Simulation summary

With PBEsol, we obtain for a Br dopant on a F site (BrF) in rubidium lead zinc fluoride Rb2PbZnF6 (space group Fm-3m) (sublattice concentration 1/24) a substitutional energy of 2.68 eV.
Calculations on TaSi2C3(100) surface (space group I-4m2) (t_film = 4.8 Å) with r²SCAN yield a ⟨dNN⟩ of 1.889 Å, a distance between the top and bottom atomic planes of the slab of 3.558 Å and a shortest interatomic contact of 1.791 Å.
With SCAN+rVV10, we obtain for a (110) slab of zinc tin oxide Zn2SnO4 (space group Cmmm) (t_film = 9.6 Å) a VBM depth below vacuum of 6.61 eV. Measurements on Zn2SnO4 (Fd-3m) find an ionisation energy of 7.94 eV.
Calculations on the (100) surface of Nb2W2Mo3 (space group C2/m) (14.9 Å film) with PBEsol yield a density of states within about 0.2 eV of the Fermi energy of 0.703 states/eV per atom.
With HSE12, we obtain for a (001) slab of niobium platinum silicide NbPtSi (space group Pnma) (t_film = 3.7 Å) a calculated bandgap energy of 0.00 eV.
With HISS, we obtain for a (010) thin film of Fe2PVO7 (~8 Å thick ({11-20} of the parent hexagonal lattice), outermost O replaced by S) a VBM depth below vacuum of 7.11 eV.
With HSE06, we obtain for Ta7Nb (space group I4/mmm) a density of states within about 0.4 eV of the Fermi energy of 1.105 states/eV per atom.
Calculations on the copper zinc chromium sulfide CuZnCr4S8 (space group I-4m2) with r²SCAN yield a lattice parameter along the a axis of 7.016 Å and a c of 9.923 Å.
Calculations on La2FeMoCu2Al10 (space group C2) with PBEsol (remark: doubtful) yield a net magnetization of 0.03 μ_B/atom.
With r²SCAN, we obtain for a Ti dopant on a Sc site (TiSc) in RbScGeBr6 (space group P312) (sublattice concentration 1/6) (remark: doubtful) a substitutional energy of 2.19 eV.
With MACE-MPA-0+D3(BJ) (machine-learned potential), we obtain for InRhBr6 (space group C2) a G_Hill of 10.35 GPa, a Young's modulus (Voigt–Reuss–Hill average) of 25.74 GPa and a Poisson's ratio (Hill) of 0.243.
With PBEsol, we obtain for a Mn dopant on an In site (MnIn) (11-fold site) in intermetallic Ni2In3 (space group P-3m1) (sublattice concentration 1/18) (remark: doubtful: the average over energy may be far from the value at the Fermi level itself, and can even change the other way) a density of states within about 0.4 eV of the Fermi energy of 0.382 states/eV per atom.
Calculations on intermetallic TiRhCu2 (space group I4/mmm) with WC yield a density of states within about 0.2 eV of the Fermi energy of 0.405 states/eV per atom and a ⟨vF⟩ of 3.980 10⁵ m/s.
With HSE12s, we obtain for the (100) surface of Al5NP3As (space group Imm2) (3.8 Å film) a calculated minimum direct band gap of 1.942 eV.
With HSE06, we obtain for an I dopant on a Se site (ISe) (next to 4 Cd) in Cd3Hg3S4Se2 (space group P3m1) (sublattice concentration 1/6) a calculated largest energy gap near the Fermi level of 0.447 eV and a calculated highest occupied to lowest unoccupied eigenvalue gap of 0.000 eV.
Calculations on intermetallic Zr4AuIn3(110) surface (space group P4/mmm) (t_film = 4.4 Å) with PBEsol yield a density of states within about 0.2 eV of the Fermi energy of 1.859 states/eV per atom.
Calculations on a Bi dopant on a Te site (BiTe) (next to 1 Cd and 3 Zn) in CdZnSeTe (space group Pm) (sublattice concentration 1/8) with PET-OMat-S+D3(BJ) (machine-learned potential) yield a substitutional energy of 1.74 eV.
With PET-OMat-S (machine-learned potential), we obtain for intermetallic Hf5Zn (space group Cmmm) a lowest optical-branch frequency at the BZ center (negative for an imaginary mode) of 87.32 cm^-1.
With r²SCAN, we obtain for a neutral missing O atom (VO) (6-fold site) in barium gallium oxide Ba3GaO5 (space group I4/mcm) (36-atom simulation cell, with respect to the elemental phases) an energy of formation of 0.25 eV.
Calculations on a Ti dopant on a Zr site (TiZr) in zirconium nickel germanide ZrNi3Ge2 (space group P6_3/mmc) (sublattice concentration 1/6) with r²SCAN yield a substitutional energy of 0.98 eV.
With r²SCAN, we obtain for Ge3Si6C (space group R3m) a density of states within about 0.2 eV of the Fermi energy of 0.046 states/eV per atom.
Calculations on a (010) slab of mercury tin sulfide HgSnS (space group P2_1/m) (t_film = 11.9 Å) with r²SCAN (remark: doubtful: it includes the strain energy of another functional's geometry) yield an E_surf of 0.30 J m⁻².
With PBEsol, we obtain for the (100) surface of Y2IrNi (space group P21/m) (10.4 Å film) a density of states within about 0.2 eV of the Fermi energy of 0.586 states/eV per atom.
With HSE06, we obtain for the (100) surface of Pt7ZnSi2 (space group I4/mmm) (3.9 Å film) a density of states within about 0.2 eV of the Fermi energy of 0.256 states/eV per atom.